(OF2)(PF5) (space group Amm2), element: O, hole: whole by r²SCAN, with a whole hole → first inflection point of the O K-edge with a full core hole 533.7 eV, position of the first O K-edge XANES peak (full core hole) 534.3 eV, absorption cross-section at the first O K-edge peak with a full core hole 11.081 Mb, photon energy of the most intense O 1s NEXAFS resonance with a full core hole 534.3 eV
BaPO3F (space group Pnma, no. 62), element: O, hole: whole by r²SCAN, with a whole hole → first inflection point of the O K-edge with a full core hole 534.3 eV, position of the first O K-edge XANES peak (full core hole) 537.6 eV, absorption cross-section at the first O K-edge peak with a full core hole 1.564 Mb, photon energy of the most intense O 1s NEXAFS resonance with a full core hole 537.6 eV
MgZnO2 (space group P3m1), element: O, hole: whole by r²SCAN, with a whole hole → first inflection point of the O K-edge with a full core hole 533.4 eV, position of the first O K-edge XANES peak (full core hole) 534.4 eV, absorption cross-section at the first O K-edge peak with a full core hole 1.100 Mb, photon energy of the most intense O 1s NEXAFS resonance with a full core hole 534.4 eV